formula; space group; case; method; remark; result
Zr3TiNb3N8; R-3m; neutral N vacancy (6-fold site), 30-atom cell, from the pure elements; MACE-MPA-0 (machine-learned potential); -; formation energy 2.32 eV
MgCo₂AsP; Fmm2; -; HSE; -; computed band-gap energy 0.00 eV
Ti3NiAg2Al15; Cm; -; EAM (force field); doubtful: it relaxed to a cell whose proportions differ from the given one's by over 8%; volume per atom 16.7 A^3/atom
ordered In₀.₈Al₀.₂P₀.₂Sb₀.₈; I4̄m2; -; GGA-PBEsol; -; volume per atom 31.6 A^3/atom
KInS; Cmcm; -; PET-OMAD-S (machine-learned potential); -; formation energy from the elements -0.78 eV/atom
rock-salt zinc oxide; Fm3̄m; substitutional Sn on the Zn site, 1/27 substitution; HSE; -; substitution energy E_sub 3.03 eV
TiRuFeGe; F-43m; (110) surface, 10.4 Å film; r²SCAN; doubtful: the cells may be in different spin or electronic states, so their differences needn't come from the stated change; surface energy per unit area 2.48 J/m2
Mg₃Zr; P4/mmm; neutral vacancy on the Mg sublattice (next to 12 Mg), 48-atom supercell, Zr-rich conditions; GGA-PBEsol; -; formation energy 0.99 eV
PbAt2; R-3m; -; TASK; -; direction-averaged hole mass mh (harmonic mean) 0.656 m_e
Sr4MgZn3; I4/mmm; -; HSE; doubtful: it includes the strain energy of another functional's geometry; formation energy from the elements -0.10 eV/atom
TiWMn₄; F4̄3m; substitutional Zr on the Ti site, 1/4 substitution; HISS; -; electronic DOS in a window of about ±0.4 eV centered on the Fermi energy 0.554 states/eV per atom
Ca₃Ag₂Ga; P4/mmm; substitutional La on the Ca site (next to 8 Ag), with 3.7% lanthanum; HSE; -; electronic DOS in a window of about ±0.4 eV centered on the Fermi energy 0.525 states/eV per atom
CsLiHgSe₂; I4̄m2; substitutional Zn on the Li site, 1/5 substitution; r2SCAN+rVV10; -; substitution energy E_sub 2.23 eV
W₂MoGe₃Si₃; I4mm; -; HSE; -; computed band-gap energy 0.00 eV
RbKNaSb; F4̄3m; -; HSE; -; "computed largest spacing between adjacent energy levels near the Fermi level 1.359 eV; computed HOMO-LUMO gap 1.359 eV"
Ga4PAsSb2; I-4; N substituting for P, 1 in 4; r2SCAN+D4; -; substitution energy E_sub 1.19 eV
Zr₆N₇Br; P1; near configuration; PET-OMAD-S (machine-learned potential); doubtful: the cells may differ in a second way, such as a distortion that only some of them made, so their differences needn't come from the stated change; defect pairing energy (negative when pairing is favourable) -5.308 eV
ordered Mg₁.₇₅Cd₀.₂₅GeO₄; P2/m; two widely spaced dopants; GGA-PBEsol; -; defect pairing energy (negative when pairing is favourable) 0.052 eV
RuNbO₄; P4̄2₁m; -; MS1; -; electronic DOS in a window of about ±0.4 eV centered on the Fermi energy 0.345 states/eV per atom
LaYBC₂(100) surface; I4mm; slab thickness = 7.5 Å; r2SCAN+SOC; doubtful: the cells may differ in a second way, such as a distortion that only some of them made, so their differences needn't come from the stated change; surface energy per unit area 1.40 J/m2
ordered Mg₀.₅Hg₀.₅S₀.₂₅Te₀.₇₅; Cm; -; r²SCAN; -; volume per atom 32.1 A^3/atom
Ba₂InO₄(001) surface; I4/mmm; slab thickness = 13.1 Å; mBEEF; doubtful: it includes the strain energy of another functional's geometry; surface energy per unit area 0.52 J/m2
Mg₄YCu₂(101̄1) surface; R3̄m; slab thickness = 8.1 Å; r²SCAN; -; WF 3.67 eV
BaCaZn; P4/mmm; (110) surface, 10.9 Å film; r2SCAN+SOC; -; computed band-gap energy 0.00 eV